sodalite-type Cd4Al6O12S
functional: r2SCAN
formation energy: -2.56 eV per atom

monoclinic La2CrO6 (space group C2/c)
functional: r2SCAN
rms displacement along one axis at 298 K (La): 0.077 Å
rms displacement along one axis at 298 K (Cr): 0.078 Å
rms displacement along one axis at 298 K (O): 0.110 Å

rhombohedral HfZr3S8 (space group R-3m), for T = 300 K
functional: r2SCAN+rVV10
cubic forces at classical thermal displacements percent of harmonic: 17
four phonon percent of heat carrying phonons scattering: 9
tunnelling percent of conductivity: 3

K5AuP2 (space group P63/mmc)
functional: r2SCAN + SOC
remark: The undoped crystal's own electrons and holes change the coefficient by 10 μV/K or more up to 10¹⁸ per cm³ at 600 K and up to 10¹⁹ at 900 K, and the second set's often at heavier doping and lower temperature too. Those values, of which some even have their sign reversed, hang on the gap, and on giving electrons and holes the same relaxation time. r2SCAN usually makes a gap too narrow. HSE06 gives these bands a gap of 1.23 eV
undoped Seebeck coefficient with scattering by density of states (600 K): -696 μV/K
undoped Seebeck coefficient with scattering by density of states (900 K): -456 μV/K